First-principles data

amorphous InGaZnO4, In atom (bonded to 5 O; 3.41 Å from the defect) at interstitial H (charge -1; as a hydroxyl; nearest metals Ga at 2.5 Å, In at 2.6 Å, Zn at 2.8 Å, Zn at 2.9 Å and In at 3.1 Å) by LAK on r²SCAN geometries (remark: such values missed their lab check, which had only other elements; a learned potential made the glass; it may ionize in a larger cell; metals trap two of the electrons, and in HSE06 such forms are almost never as stable as charge +1; the sign means little, as η is near 1) -> QCC C_Q for In-115 -161 MHz